Calculated properties

| Compound | Case | Method | Remark | net areal density of Rh atoms added per cycle at 200 °C [atoms/nm²] |
|---|---|---|---|---|
| thermal ALD of rhodium on Rh(111) with RhH(PF3)4 as the precursor, followed by NH3 and then H2 | doses: 10 Pa for 2 s then 100 Pa for 10 s then 100 Pa for 10 s, with 5 s purges | a mean-field microkinetic model on r2SCAN+rVV10//rev-vdW-DF2 (worse than guessing on published processes) | this model missed its lab check; the slab's lower magnetic state isn't used; unlimited, CVD-like growth from an endless supply of gas, with solid Rh2P favoured; the precursor alone deposits more if its residues can form a compound; not yet steady | 0.33 |